According to r2SCAN+rVV10, the etch step (*Si)3SiH + HCl(g) → (*Si)3SiCl + H2(g) (HCl replacing H) on H-terminated Si(111) with one H per top-layer Si atom (1.15 nm² cell) (remark: not checked against measurements) has an initial-state adsorption energy E_ads (negative values indicate binding) of -0.12 eV, an E_rxn, isolated reactants to isolated products of -0.88 eV, an energy of the adsorbed product state with respect to the separated reactants of -0.90 eV and an E_des of the gaseous product of 0.02 eV.